We ran transition-state theory on r2SCAN+rVV10 on the reaction In-O + H2S → In-SH + H-O of one molecule with one In-O bond in vitreous InGaZnO4 (attack at the In of one InO6 unit, on a typical 2.19 Å bond whose leaving O is shared by 4 In at 108°, 112° and 139° to it) (remark: not checked against measurements; a learned potential made the glass; other bonds change too; the search is unsure in glasses with a metal; the attacked bond doesn't fully break; no tunnelling or back reaction) and found that its log10 of the rate constant in s⁻¹ (once the molecule is beside the bond, 400 °C) is 10.9, its log10 of the rate per bond in s⁻¹ (in equilibrium with the gas at 1 bar, 400 °C) is -16.2, its log10 of the rate constant in s⁻¹ (once the molecule is beside the bond, 900 °C) is 11.9 and its log10 of the rate per bond in s⁻¹ (in equilibrium with the gas at 1 bar, 900 °C) is -7.4.

We ran transition-state theory on r2SCAN+rVV10 on the reaction La-O + H2 → La-H + H-O of one molecule with one La-O bond in vitreous LaAlO3 (for a single typical 2.64 Å bond, target La 7-fold coordinated by O, leaving O attached to 2 Al and 1 La at 92° and 113° to the bond) (remark: not checked against measurements; a learned potential made the glass; other bonds change too; may be several orders of magnitude too high; the search is unsure in glasses with a metal; the attacked bond doesn't fully break; no tunnelling or back reaction) and found that its log10 of the rate constant in s⁻¹ (once the molecule is beside the bond, 25 °C) is -16.5 and its log10 of the rate per bond in s⁻¹ (in equilibrium with the gas at 1 bar, 25 °C) is -25.9.

We ran rev-vdW-DF2 + harmonic transition-state theory on outward diffusive transport of oxygen at the stepped (211)-oriented Ir surface (weakest-bound O_ads of 11 per cell (15.1 atoms nm⁻²), starting 2.15–4.3 Å below the surface and ending in the first 2.15 Å below it, both at minimum-energy sites, coadsorbates staying on the surface) (remark: not checked against measurements) and found that its log10 of the rate constant in s⁻¹ (200 °C) is -4.5, its log10 of the rate constant in s⁻¹ (300 °C) is -1.4 and its log10 of the rate constant in s⁻¹ (400 °C) is 0.8.

When F in-diffusion at Si/Ti-terminated TiSi(210) (axes b < c < a, the most weakly bound atom of an adsorbed layer of 5.1 F atoms/nm² (5 per cell), with the others left on the surface, from its most stable site up to 2.15 Å deep to that 2.15 to 4.3 Å deep) is calculated with rev-vdW-DF2 + harmonic transition-state theory (remark: not checked against measurements), the log10 of the rate constant in s⁻¹ (200 °C) is -3.2, the log10 of the rate constant in s⁻¹ (300 °C) is -0.4 and the log10 of the rate constant in s⁻¹ (400 °C) is 1.6.

We ran r2SCAN+rVV10 + harmonic transition-state theory on rescaled rev-vdW-DF2 geometries and vibrations on N diffusion away from the bulk at the Al-terminated NiAl(100) surface (1.5 N atoms/nm², from the most stable subsurface site within 2.15 Å of the surface to the most stable surface site) (remark: not checked against measurements) and found that its log10 of the rate constant in s⁻¹ (200 °C) is 11.0, its log10 of the rate constant in s⁻¹ (300 °C) is 11.4 and its log10 of the rate constant in s⁻¹ (400 °C) is 11.6.

We ran transition-state theory on r2SCAN+rVV10 on the reaction Sn-O + NH3 → Sn-NH2 + H-O of one molecule with one Sn-O bond in vitreous ZnSnO3 (for a single typical 2.03 Å bond, target Sn 6-fold coordinated by O, leaving O attached to 1 Zn and 2 Sn at 106° and 128° to the bond) (remark: not checked against measurements; a learned potential made the glass; other bonds change too; may be several orders of magnitude too high; the search is unsure in glasses with a metal; includes the molecule's move from another atom, where it may react more easily; rough, as the saddle's unstable mode wasn't resolved; a higher saddle may lie on the way; no tunnelling or back reaction) and found that its log10 of the rate constant in s⁻¹ (once the molecule is beside the bond, 25 °C) is -7.2.

When inward diffusion of F at the stepped Mo(321) surface (the most weakly bound atom of an adsorbed layer of 10.8 F atoms/nm² (6 per cell), with the others left on the surface, from its most stable site up to 2.15 Å deep to that 2.15 to 4.3 Å deep) is calculated with RPBE + harmonic transition-state theory on rescaled rev-vdW-DF2 geometries and vibrations (remark: not checked against measurements), the log10 of the rate constant in s⁻¹ (200 °C) is 5.2, the log10 of the rate constant in s⁻¹ (300 °C) is 6.5 and the log10 of the rate constant in s⁻¹ (400 °C) is 7.5.

We ran rev-vdW-DF2 + harmonic transition-state theory on outward diffusion of H at the TiN(100) surface (1.4 H atoms/nm², from its most stable site 2.15 to 4.3 Å deep to that up to 2.15 Å deep, no tunneling) (remark: not checked against measurements) and found that its log10 of the rate constant in s⁻¹ (200 °C) is 5.0, its log10 of the rate constant in s⁻¹ (300 °C) is 6.5 and its log10 of the rate constant in s⁻¹ (400 °C) is 7.5.

We ran r2SCAN+rVV10 + harmonic transition-state theory on rescaled rev-vdW-DF2 geometries and vibrations on oxygen diffusion from below toward the Pt(111) surface (O coverage 10.6 atoms/nm² (5 per cell), most weakly bound atom moving from its most stable subsurface site (depth ≤ 2.15 Å) to its most stable surface site, the rest staying adsorbed) (remark: not checked against measurements; the layer reconstructs the surface, and other reconstructions may be lower) and found that its log10 of the rate constant in s⁻¹ (200 °C) is 2.0, its log10 of the rate constant in s⁻¹ (300 °C) is 4.0 and its log10 of the rate constant in s⁻¹ (400 °C) is 5.4.

We ran BEEF-vdW + harmonic transition-state theory on rescaled rev-vdW-DF2 geometries and vibrations on N migration at Ru(10-11) (toward the bulk) (from the most stable adsorbed state of N to its most stable absorbed state at depth ≤ 2.15 Å, at 1.5 atoms/nm²) (remark: the same calculation in rev-vdW-DF2 missed its lab check) and found that its log10 of the rate constant in s⁻¹ (200 °C) is -10.1, its log10 of the rate constant in s⁻¹ (300 °C) is -6.2 and its log10 of the rate constant in s⁻¹ (400 °C) is -3.4.

We ran BEEF-vdW + harmonic transition-state theory on rescaled rev-vdW-DF2 geometries and vibrations on nitrogen diffusion from below toward the Rh(100) surface (N coverage 5.2 atoms/nm² (3 per cell), most weakly bound atom moving from its most stable subsurface site (depth ≤ 2.15 Å) to its most stable surface site, the rest staying adsorbed) (remark: not checked against measurements) and found that its log10 of the rate constant in s⁻¹ (200 °C) is 11.8, its log10 of the rate constant in s⁻¹ (300 °C) is 12.0 and its log10 of the rate constant in s⁻¹ (400 °C) is 12.2.

When migration of the C atom deeper into Al3Ti at its Al-terminated (110) surface (1.4 C atoms/nm², from the lowest-energy site within 2.15 Å below the surface to the lowest-energy site at a depth of 2.15–5 Å) is calculated with RPBE + harmonic transition-state theory on rescaled rev-vdW-DF2 geometries and vibrations (remark: not checked against measurements; a whole plane shifted sideways, so it may depend on the slab's size), the log10 of the rate constant in s⁻¹ (200 °C) is -8.8, the log10 of the rate constant in s⁻¹ (300 °C) is -4.9 and the log10 of the rate constant in s⁻¹ (400 °C) is -2.2.